Calculated properties

reaction Co(tmeda)Cl2* → CoCl2* + tmeda* on Co(0001), tmeda: tetramethylethylenediamine by optB88-vdW//rev-vdW-DF2 (remark: this method puts whole depositions too far uphill; a bond is so stretched that an adsorbate may be little more than its pieces) -> reaction energy with each species adsorbed separately 0.38 eV
MoO2Cl2 adsorbate on a clean TiN(100) substrate, molecular adsorbate, areal density 0.86 nm⁻² by RPA@PBEsol//r2SCAN+rVV10 (remark: not checked against measurements) -> E_slab+ads − E_slab − E_ads,free -4.35 eV
gas-phase dissociation TiMeCl3 → TiCl3 + CH3 by ωB97M-V//ωB97X-D3(BJ) (remark: not checked against measurements) -> D_0 2.11 eV
aqueous equilibrium [Ga(H2O)6]³⁺ + C6H5O7³⁻ ⇌ [Ga(C6H5O7)(H2O)3] + 3 H2O, ligand, in any protonation state: citrate by ωB97M-V/SMD//B3LYP-D4 with no outer waters (remark: this method missed its lab check; the method's mean absolute error on like measurements is 8.1 log units) -> log10 of the association constant at 25 °C 36.2, standard reaction free energy ΔG° at 25 °C -206.8 kJ mol⁻¹
β-trisilicon tetranitride (P6_3/m), sulfur replacing nitrogen, charge state +1, C_3h symmetry by RPBE at r2SCAN's lattice -> ⟨d(S–Si)⟩ over 3 Si neighbors of the defect S 2.097 Å
gas-phase reaction Se(OiPr)2 + NH3 → Se(NH2)(OiPr) + iPrOH by PBE0-D3(BJ)//ωB97M-V (remark: not checked against measurements; the barrier from the reactants' complex may be much higher) -> ΔH‡ (298 K), one step, relative to separated reactants 125.3 kJ mol⁻¹
amorphous In-Ga-Zn-O (In:Ga:Zn = 5:1:3), O atom (bonded to 2 In and 2 Zn at 1.98 to 2.17 Å) (the higher in coupling of 2 such), pristine structure from quench run 1 by r2SCAN with semicore states (remark: such values missed their lab check; a learned potential made the glass) -> ¹⁷O QCC (C_Q) 2.09 MHz
elementary step H2O* + * → OH* + H* on Mo(321) by rev-vdW-DF2 -> oxygen-hydrogen distance in the activated complex (bond being broken) 1.29 Å, modulus of the imaginary harmonic frequency of the transition structure on a rigid slab 1389 1/cm, transition-state net Bader charge of the adsorbate -0.44 e, ZPE correction to the forward barrier -0.20 eV
H/Ge(100)-(2×1) at 1 ML coverage (one H on each dimerized Ge), band of the umbrella of CH3 bonded to N (3 modes per cell) at the reacting site after the step Ge-H* + Hf(NEtMe)4 → Ge-Hf(NEtMe)3* + HNEtMe, computational cell 1.3 nm² in area by rev-vdW-DF2 (remark: the product may have lower forms) -> harmonic freq. (intensity-weighted avg.) 1404 1/cm
low-cristobalite SiO2 (101) facet terminated by single silanols at 4.9/nm², C atom (in C7H9Ru; bonded to 3 H and C) of the adsorbed product of the step O-H* + Ru(EtCp)(dmpd) → O-Ru(EtCp)* + Hdmpd (dmpd = 2,4-dimethylpentadienyl), coverage = 0.61/nm2 by r2SCAN on r2SCAN+rVV10 geometries (remark: the product may have lower forms) -> Q_Bader of C (ground state) 0.00 e, Q_Bader of C (final state, incl. core-hole charge) -1.11 e, ΔN_Bader of the adsorbate (core-hole state minus ground state, overestimates charge transfer) 0.06
AlEt3 adsorbed on 4H-SiC(0001), with one OH on each top Si atom, molecular adsorbate, areal density 1.02 nm⁻² by RPBE-D3//r2SCAN+rVV10 (remark: not checked against measurements; an idealized termination; counts from the monomer, though the vapour can be largely dimers) -> E_slab+ads − E_slab − E_ads,free -0.69 eV
splitting of chemisorbed Hf(NH) into a hafnium adatom and adsorbed NH on HfN(100) with a mixed hafnium/nitrogen termination by r2SCAN+rVV10//rev-vdW-DF2 (remark: the same calculation in rev-vdW-DF2 missed its lab check; the program warned about an electronic state) -> barrier height from the adsorbed reactant to the transition state 2.21 eV
shorted thin-film capacitor of wurtzite-structured Al0.67Sc0.33N(0001) with Ti-terminated TiN(111) as top and bottom electrodes, 8 cation planes thick, ordered alloy with zigzag chains of the rarer cation, at -2% biaxial strain, rock-salt TiN strained to fit the film, abrupt single-domain model by RPBE on r2SCAN+rVV10 geometries (remark: not checked against measurements; the electrode is strained by up to 7.5%) -> out-of-plane electric field Ez inside the film (negative if antiparallel to P) 6.3 MV/cm
the gas-phase dissociative electron attachment e⁻ + InMe3(NCMe) → InMe2(NCMe) + CH3⁻, NCMe: acetonitrile by B2GP-PLYP-D3(BJ)//ωB97X-D3(BJ) (remark: not checked against measurements) -> 0 K thermochemical threshold energy 2.80 eV
InGaZnO4 in the amorphous state, H atom (of a hydroxyl; nearest O at 0.985 and 1.74 Å; its O has Ga at 1.90 Å (which has 4 O), In at 2.29 Å (5 O)) at interstitial H (charge +1; as a hydroxyl; nearest metals Ga at 2.4 Å, Zn at 2.5 Å, In at 2.7 Å, Ga at 2.8 Å and In at 3.1 Å) by HSE06 on r2SCAN geometries (remark: such values missed their lab check, which had only other elements; a learned potential made the glass) -> ²H C_Q 0.232 MHz, quadrupolar asymmetry parameter ηQ 0.10
the reaction SiHCH3* → CH3* + SiH* on Co/Si-terminated CoSi(100) by r2SCAN+rVV10//rev-vdW-DF2 (remark: the same calculation in rev-vdW-DF2 missed its lab check; the slab's lower magnetic state isn't used) -> barrier height from the adsorbed reactant to the transition state 1.11 eV
180° polarization domain wall on the (010) plane of orthorhombic ZrO2 (space group No. 29, Pca2_1), with the tetragonal pattern reversed and the polar layers shifted by half a cell, strained across the polar axis by +1.5% along a and 0% along b by r2SCAN+rVV10 (remark: not checked against measurements) -> areal energy density of the domain wall 266.4 mJ/m², coherent domain-wall motion barrier per step, with O kept in its cation tetrahedron 530.9 mJ/m², change in polarization across the wall, with oxygen staying in its cation tetrahedron 101.4 μC cm⁻², lattice expansion perpendicular to the wall plane 5 pm
B1-phase AlN with Yb occupying 33.3% of cation sites, fully relaxed Al32Yb16N48 supercell, one special quasi-random structure by DFT-r2SCAN (remark: not checked against measurements) -> a 4.369 Å
KAu4Sn2 (I-4c2), r2SCAN structure by DFT-PBEsol -> (ρ₀λ)_a, constant mean free path 22.9 ×10⁻¹⁶ Ω m², ρ₀λ product along c (constant mean free path approximation) 13.2 ×10⁻¹⁶ Ω m², resistivity-mean free path product ρλ in the constant-λ approximation (from the orientationally averaged conductivity) 18.4 ×10⁻¹⁶ Ω m²
MgO:Be (rock salt, 1 Be_Mg in 16 f.u.), (111) epi layer, fully strained to TiN, sp. gr. C1m1 by DFT-PBEsol (remark: not checked against measurements) -> softest optical mode frequency at Γ (32 atoms per cell, LO-TO splitting not included) 193 1/cm, frequency of the hardest optical Γ mode in the 32-atom cell with no LO-TO correction 688 1/cm
GaSb (gallium(III) antimonide), interstitial copper atom by r2SCAN+rVV10 (remark: the guest may have taken a host atom's site) -> r_min(Cu–Ga), charge state q = -1 2.41 Å
hydroxylated α-Al2O3(0001), with 15.3 bridging OH per nm², band of the Al-O stretch of OH bonded to two Al (the lower in wavenumber of 2 such; 2 modes per cell) at the reacting site after the step O-H* + MoOCl4 → O-MoOCl3* + HCl, 1.4 nm² cell by DFT-PBEsol (remark: the product may have lower forms) -> average length of the stretching bonds 1.812 Å
dissociation of adsorbed SiN into adsorbed N and Si on the Ni-terminated δ-Ni2Si(100) surface (lattice parameters b < a < c) by harmonic transition-state theory on RPBE//rev-vdW-DF2 -> log10 of the rate constant of the forward reaction in s⁻¹ at 200 °C 2.7, log10 of the rate constant of the forward reaction in s⁻¹ at 300 °C 4.4, log10 of the rate constant of the forward reaction in s⁻¹ at 400 °C 5.7
H-terminated Si0.5Ge0.5(100)-(2×1) (one H per dimer atom) after addition of 4.9 HF per nm², recoil ejection of F from the surface, single recoil event of 7.923 eV, outermost F knocked outward at 0° to the surface normal, 1 F-Si bond to the substrate, 1.22 nm² supercell at 0 K by r2SCAN molecular dynamics -> upward displacement of the F atom at 6.27 fs 0.53 Å, upward displacement of the F atom at 13.78 fs 1.06 Å, upward displacement of the F atom at 22.68 fs 1.56 Å, upward displacement of the F atom at 33.18 fs 2.03 Å, upward displacement of the F atom at 46.68 fs 2.52 Å, upward displacement of the F atom at 63.18 fs 3.04 Å
gaseous MoF3⁺, triplet, cation of: molybdenum trifluoride by ωB97X-D3(BJ) -> Mo Hirshfeld charge 1.32 e, minimum Hirshfeld atomic charge q(F) -0.12 e, maximum Hirshfeld atomic charge q_max(F) -0.09 e, net Hirshfeld spin population at the Mo site 1.82, minimum F atomic spin population (Hirshfeld) 0.00, maximum Hirshfeld atomic spin population for F 0.09
Ir (iridium) (Fm-3m), substitutional tin atom by DFT-r2SCAN -> relaxation volume V_rel calculated with a supercell of 216 lattice sites 5.0 Å³, d_min(defect–Ir) 2.76 Å, Q_Bader(Sn), defect atom 1.21 e
OH adlayer on the Al-terminated Al3Ta(110) surface, slab area 1.4 × 10⁻¹⁴ cm² per cell by RPBE//rev-vdW-DF2 (remark: not checked against measurements) -> mean formation energy per adsorbate at 0.7 per nm², against H2O(g) and H2(g) -1.13 eV, mean formation energy per adsorbate at 2.2 per nm², against H2O(g) and H2(g) -1.12 eV, mean formation energy per adsorbate at 4.3 per nm², against H2O(g) and H2(g) -1.08 eV
GaClI⁻ formation by electron attachment to gas-phase GaCl2I with loss of a neutral chlorine atom by CCSD(T)//ωB97X-D3(BJ) (remark: not checked against measurements) -> 0 K thermochemical threshold energy 0.92 eV
otherwise bromine-covered silicon (001)-(2×1) surface, reaction SiH3CH3(g) → SiH2CH3* + H* (dissociative adsorption) at the two atoms of one dimer (bare Si and bare Si), slab model with a 2.36 nm² lateral cell by HSE06-D3(BJ)//r2SCAN+rVV10 with a ωB97M-V cluster correction (remark: r2SCAN+rVV10 missed its lab check on barriers) -> transition-state energy relative to the adsorbed state 0.41 eV, apparent activation energy (TS relative to the separated reactants) -0.45 eV, reverse activation energy 2.06 eV
thermal ALD of Ru on Ru(0001) from Ru(PF3)5, then NH3, then H2, doses: 10 Pa for 2 s then 100 Pa for 10 s then 100 Pa for 10 s, with 5 s purges by a mean-field microkinetic model on r2SCAN+rVV10//rev-vdW-DF2 (worse than guessing on published processes) (remark: this model missed its lab check; no growth of Ru; that may be false, as this functional puts deposition too far uphill) -> net GPC (Ru, 100 °C) 0.00 atoms/nm², net GPC (Ru, 200 °C) 0.00 atoms/nm², net GPC (Ru, 300 °C) 0.00 atoms/nm², net GPC (Ru, 400 °C) 0.00 atoms/nm²
substrate-free Hf0.5Zr0.5O2 film with a thickness of 6 cation layers, cut parallel to the (010) plane of the polar Pca21 crystal, polar axis: c, ordering: alternate Hf/Zr planes, surface substitution: O → 2 F, count on each face: 1 per 27 Å² cell by HSE06 on r2SCAN+rVV10 geometries (remark: not checked against measurements) -> surface formation energy (mean of both faces, relative to the crystal and free HF and H2O at 0 K) 0.34 J/m², ΔE vs. bulk m-phase (P21/c) and free HF and H2O at 0 K 160.7 meV per cation, total energy of the corresponding bulk phase relative to the bulk m-phase (P21/c) 66.5 meV per cation, ΔE per O → 2 F exchange vs. the bare slab (HF in, H2O out, negative if favorable) -2.466 eV, magnitude of the vacuum-level step across the film 0.01 eV, ionization energy shift with respect to the bare film (referenced to the bulk band edge, average of both faces) 1.27 eV
InGaZnO4 (space group R3m) doped with 3.1×10²¹ cm⁻³ Ge on 25% of the Ga sites, crystal with Ga and Zn in separate layers, periodic array of neutral dopants, at the undoped r2SCAN lattice, site symmetry 3m by DFT-r2SCAN (remark: not checked against measurements) -> average Ge nearest-neighbor distance 1.870 Å, shortest distance from Ge to an atom in its first coordination shell 1.841 Å, maximum Ge–ligand bond length 1.925 Å, Ge off-centering distance 0.00 Å, mean undoped-host bond length at the substitution site 1.932 Å